TM predicts that orthorhombic perovskite SrNbO3(001) (11.3 Å thick film) (remark: doubtful: it includes the strain energy of another functional's geometry) has a surface energy γ of 1.51 J/m^2.

N12 predicts that substitutional Au on the Pd site (AuPd) in Ca3PdAg2 [P4/mmm] (1 in every 4 substituted) has a substitution energy E_sub of -0.07 eV.

r2SCAN+D3(BJ) gives a sheet of SrCaI4 [P2/m] (1L nanosheet) a cleavage energy Ecl of 0.16 J/m^2.

DFT (PBEsol) gives a neutral O vacancy (next to 2 Cr and 2 Fe) in MgCr3Fe2O8 [R3m] (28-atom cell, from the pure elements) a defect formation enthalpy ΔHf of 4.76 eV.

MACE-MPA-0 (machine-learned potential) gives In2Ti2O7 [C2/m] (remark: without LO-TO splitting) an ω_max(Γ) of 811 1/cm.

hybrid DFT (HSE06) predicts that LaCo2SiP [I4mm] has a mean density of states in a window of roughly ±0.4 eV centred on EF of 0.362 states/eV per atom, a spin polarisation near the Fermi level of -10.30 % and a highest spin magnetic moment among all atomic sites of 1.183 μ_B.

PET-MAD-S 1.6 (machine-learned potential) predicts that Zn substituting for Ag (site 1 of 3) in SrMg2Ag9 [C2/m] (1 in 27) has a substitution energy E_sub of -0.36 eV.

DFT (PBEsol) predicts that the (101) surface of Zr2Ge [I4/mcm] (6.2 Å film) has a mean density of states in a window of roughly ±0.2 eV centred on EF of 1.054 states/eV per atom.

r2SCAN+D3(BJ)-ATM+SOC gives K5AuI4(110) [I4/mmm] (13.9 Å thick film) (remark: doubtful: it includes the strain energy of another functional's geometry) a surface energy γ of 0.16 J/m^2.

r2SCAN+rVV10 gives a neutral Tl-on-Te antisite defect (TlTe) (next to 3 Ti) in TlCuTiTe3 [P-1] (36-atom host supercell, chemical potentials taken from the elemental phases) a defect formation enthalpy ΔHf of 1.94 eV.

hybrid DFT (HSE06) predicts that substitutional Mn on the Ir site (MnIr) in Mg4IrPtSn2 [P-6m2] (1 in every 4 substituted) has a mean density of states in a window of roughly ±0.4 eV centred on EF of 0.240 states/eV per atom, a spin polarisation near the Fermi level of -23.60 % and a highest spin magnetic moment among all atomic sites of 4.068 μ_B.

hybrid DFT (HSE06) gives substitutional Cl on the S site (ClS) (next to 2 Cd and 2 Mg) in MgCd3S4 [P-4m2] (1 in every 16 substituted) a computed largest eigenvalue gap in the neighborhood of the Fermi level of 2.317 eV and a computed highest occupied to lowest unoccupied eigenvalue gap of 0.000 eV.

r2SCAN+SOC gives the (010) surface of PtAg3 [C2/m] (4.2 Å film) a mean density of states in a window of roughly ±0.2 eV centred on EF of 0.415 states/eV per atom.

hybrid DFT (HSE06) predicts that hexagonal WO3 [P6_3/mcm] has a computed largest eigenvalue gap in the neighborhood of the Fermi level of 2.358 eV and a computed highest occupied to lowest unoccupied eigenvalue gap of 2.358 eV. As measured, WO3 (monoclinic, P21/c) has a band gap of 2.8 eV.

HSE12s predicts that PbCO2Cl(110) [C2/m] (16.6 Å thick film) has a computed energy gap of 4.63 eV.

DFT (r2SCAN) predicts that a neutral missing Ag atom (VAg) in Ba4Ag2Ga [R-3m] (28-site supercell) has a mean outward relaxation of the nearest neighbours around the defect of 0.046 angstrom and a maximum atomic displacement in the host lattice of 0.094 angstrom.

DFT (PBEsol) gives Hf4Ti8BiSb3 [Cm] a mean density of states in a window of roughly ±0.4 eV centred on EF of 0.780 states/eV per atom and an alloy formation enthalpy from the Cmcm parent compounds HfTi2Sb and HfTi2Bi of 2.398 meV atom⁻¹.

r2SCAN+D3(BJ) gives a sheet of WMo4S4Se6 [Cm] (1L nanosheet) a formation energy per atom of -0.77 eV per atom.

PET-MAD-S 1.6 (machine-learned potential) predicts that Pt3Cu2 [R-3m] has a lowest zone-center optical phonon frequency (negative if imaginary) of 48.53 1/cm.

sX-LDA predicts that NaLiBe2As2(11-20) [P-3m1] (5.7 Å thick film) (remark: doubtful: it includes the strain energy of another functional's geometry) has a surface energy γ of 0.92 J/m^2.

rVV10 gives a sheet of ZrWMoS6 [Cm] (1 layer) an E_vac − E_VBM of 6.24 eV.

DFT (PBEsol) gives substitutional Ga on the Ge site (GaGe) (4-fold site) in Ba2AuIn4Ge3 [C222] (1 in every 9 substituted) a mean density of states in a window of roughly ±0.4 eV centred on EF of 0.386 states/eV per atom.

hybrid DFT (HSE06) gives V4ZnGeC2(11-20) [P-6m2] (4.4 Å thick film) (remark: doubtful: it includes the strain energy of another functional's geometry) a surface energy γ of 2.47 J/m^2.

DFT (r2SCAN) predicts that MoIr2Al(110) [P4/mmm] (6.0 Å thick film) has a surface energy γ of 2.98 J/m^2.

r2SCAN+D3(BJ)+SOC gives Fr3As(0001) [P6_3/mmc] (11.3 Å thick film) (remark: doubtful) a vacuum work function of 1.64 eV.

DFT (PBEsol) predicts that FePd3 [I4/mmm] has a mean density of states in a window of roughly ±0.4 eV centred on EF of 0.897 states/eV per atom, a spin polarisation near the Fermi level of -36.36 % and a highest spin magnetic moment among all atomic sites of 3.294 μ_B. Experiment gives FePd3 (phase not stated) an ordered moment of 3 μB (for Fe).

DFT (r2SCAN) predicts that TlInAs2P4Se12 [P1] has a volume per atom of 27.9 Å^3/atom.

DFT (PBEsol) gives VRu2Zn [Fm-3m] a volume per atom of 13.1 Å^3/atom.

hybrid DFT (HSE06) predicts that ZrPtGe(001) [Pnma] (3.8 Å thick film) (remark: doubtful: it includes the strain energy of another functional's geometry) has a surface energy γ of 2.11 J/m^2.

hybrid DFT (HSE06) predicts that substitutional Pb on the Al site (PbAl) (next to 6 Al and 6 Cr) in HfCrAlC [P-6m2] (1 in every 8 substituted) has a mean density of states in a window of roughly ±0.4 eV centred on EF of 0.230 states/eV per atom, a spin polarisation near the Fermi level of -5.62 %, a total magnetic moment per cell of 17.33 μ_B and a highest spin magnetic moment among all atomic sites of 2.382 μ_B.

OFR2 gives Pb7S2Te5 [P-1] a computed largest eigenvalue gap in the neighborhood of the Fermi level of 0.772 eV and a computed highest occupied to lowest unoccupied eigenvalue gap of 0.772 eV.

hybrid DFT (HSE06) gives a sheet of InSb2S4F an E_vac − E_VBM of 6.41 eV.